Computed values

formula & symmetry & system & expt. & method & remark & result \\
\hline
rhombohedral ordered Ga0.4Al0.6P0.4As0.6 & R3m, rhombohedral & - & - & PBEsol & - & lowest zone-centre optic mode frequency (negative when imaginary) 49.24 cm^-1 \\
monoclinic Na8Ti3SnO12 (sodium titanium tin oxide) & C2, monoclinic & at 4 GPa & - & HSE03 & - & calculated bandgap 4.54 eV \\
Sb1 Se4 V1 & - & two-dimensional (2D) nanosheet, +0.8% uniaxial strain in its plane, at right angles to a shortest lattice vector & - & HSEsol & - & calculated bandgap 0.00 eV \\
titanium dioxide(B) & - & -1% uniaxial strain along [010] & unstrained TiO2 (anatase, I41/amd): electron mass 1 m_e (single crystal) & PBE & doubtful & electron effective mass 1.97 m0 \\